DFT results

Ti2GeO2 (I-4m2) was studied in r2SCAN+rVV10, where its V/N equals 15.9 Å^3/atom. orthorhombic platinum monosilicide was studied in SevenNet-0 (machine-learned potential), where its bulk modulus K equals 149 GPa.